{"compound": "monoclinic HfO2", "space_group": "P2_1/c, no. 14", "system": "W_Hf–Al_Hf complex, charge -1, spin 1, about C1 symmetry, nucleus: O with 1 W at 2.14 Å and 3 Hf at 2.15 to 2.26 Å, 2.14 Å from the atom with the most spin", "method": "PBEsol on HSE06 geometries", "¹⁷O isotropic hyperfine coupling constant [MHz]": 1.30, "¹⁷O anisotropic HFCC A_aniso (A∥ = A_iso + 2A_aniso) [MHz]": 2.26, "¹⁷O nuclear quadrupole coupling e²Qq/h [MHz]": -1.88, "net spin within the atom's Voronoi cell [electrons]": 0.075}
{"compound": "monoclinic ZrO2", "system": "Os_Zr, charge +3, spin 1/2, about C1 symmetry, nucleus: O with 1 Os at 1.82 Å and 2 Zr at 2.30 to 2.32 Å, 1.82 Å from the atom with the most spin", "method": "DD-PBE0 on HSE06 geometries", "¹⁷O isotropic hyperfine coupling constant [MHz]": -0.35, "¹⁷O anisotropic HFCC A_aniso (A∥ = A_iso + 2A_aniso) [MHz]": -13.8, "¹⁷O nuclear quadrupole coupling e²Qq/h [MHz]": 6.30, "net spin within the atom's Voronoi cell [electrons]": 0.038}
{"compound": "corundum (Al2O3)", "system": "Hf_Al–Hf_Al complex, charge +1, spin 1/2, about D3 symmetry, nucleus: O with 4 Al at 1.81 to 1.98 Å, 4.49 Å from the atom with the most spin, mean of 6 alike", "method": "DD-PBE0 on HSE06 geometries", "¹⁷O isotropic hyperfine coupling constant [MHz]": -1.08, "¹⁷O anisotropic HFCC A_aniso (A∥ = A_iso + 2A_aniso) [MHz]": -0.25, "¹⁷O nuclear quadrupole coupling e²Qq/h [MHz]": 2.56, "net spin within the atom's Voronoi cell [electrons]": 0.001}
{"compound": "MgO", "space_group": "Fm-3m", "system": "B on Mg's site next to interstitial H, charge +1, spin 1/2, about Cs symmetry, nucleus: O with 1 B at 1.51 Å and 5 Mg at 2.10 to 2.38 Å, 1.51 Å from the atom with the most spin, mean of 2 alike", "method": "PBEsol on HSE06 geometries", "remark": "this charge is never the stable one", "¹⁷O isotropic hyperfine coupling constant [MHz]": -41.0, "¹⁷O anisotropic HFCC A_aniso (A∥ = A_iso + 2A_aniso) [MHz]": -8.99, "¹⁷O nuclear quadrupole coupling e²Qq/h [MHz]": -4.15, "net spin within the atom's Voronoi cell [electrons]": 0.056}
{"compound": "HfZrO4", "space_group": "Pc", "system": "La on Zr's site next to Ta on Hf's site, polar orthorhombic phase, Hf and Zr in alternate (001) planes, charge -1, spin 1/2, about C1 symmetry, nucleus: O with 1 Ta at 2.14 Å, 2 Zr at 2.14 to 2.29 Å and 1 Hf at 2.20 Å, 2.14 Å from the atom with the most spin", "method": "DD-PBE0 on HSE06 geometries", "¹⁷O isotropic hyperfine coupling constant [MHz]": 1.45, "¹⁷O anisotropic HFCC A_aniso (A∥ = A_iso + 2A_aniso) [MHz]": -3.20, "net spin within the atom's Voronoi cell [electrons]": 0.038}